the reaction Ru(EtCp)2* → Ru(cyclo[C(CHCH3)CHCHCHCH])(EtCp)* + H* on Ru(0001) precovered with 0.6 (EtCp) per nm² (1.59 nm² cell) was studied in harmonic transition-state theory on RPBE//rev-vdW-DF2 (remark: any barrier to entering the layer is left out; may be too fast, as any rise to the separated fragments isn't counted), where its log10 of the reactive sticking coefficient at 300 °C, neglecting site blocking by the layer equals -17.8.
Within harmonic transition-state theory on r²SCAN+rVV10//rev-vdW-DF2, the reaction Mo(CH2CHCH2)Cp(CO)2* → Mo(CH2CHCH2)(CO)2* + (Cp)* on Mo(110) precovered with 2.9 CH2CHCH2 per nm² (1.75 nm² cell) (remark: the same calculation in rev-vdW-DF2 missed its lab check on clean surfaces' barriers; the layer rearranges into a higher form than its reference, and a lower one may exist; the search may have missed a lower arrangement of the layer; a lower path may have been missed; only an estimate, as no saddle converged; may be too fast, as any rise to the separated fragments isn't counted; DFT didn't follow the whole path) is found to have a log10 of the reactive sticking coefficient at 300 °C, neglecting site blocking by the layer of -5.7.